Computed values

1. monoclinic ScGaAl8N10 (C2/m, no. 12): r²SCAN+rVV10 (remark: doubtful: it includes the strain energy of another functional's geometry) ΔH_mix relative to GaAl4N5 (Immm) and ScAl4N5 (Immm) -6.179 meV atom⁻¹